First-principles data

abstraction reaction RhCl(PF3)2 + CH3 → Rh(PF3)2 + CH3Cl in the gas phase | ωB97X-D3(BJ) | length of the reacting Rh–Cl bond in the first reactant: 2.26 Å | Mayer bond order (MBO) of the reactive Rh–Cl bond in the first reactant: 0.86 | Rh partial charge in the first reactant (Hirshfeld scheme): 0.13 e